Computed values

Compound & Space group & Case & Functional & Remark & Depth of the valence band maximum below the vacuum level in semilocal DFT [eV] & Electron affinity (semilocal DFT) [eV] \\
\hline
orthorhombic I & Cmce & (100) surface & r2SCAN+rVV10 & the crystal distorts in a learned potential & 6.21 & 5.07 \\
Cu2BeGeTe4 & I-4 & (102) surface, atoms: as cut & r2SCAN+rVV10 & - & 4.91 & 4.57 \\
BeZnSi2N4 & Pc & (010) slab & r2SCAN+rVV10 & - & 6.70 & 1.63 \\
Ga2SiTe & P-4m2 & (112) slab, against: water & r2SCAN+rVV10 & - & 4.98 & 4.52 \\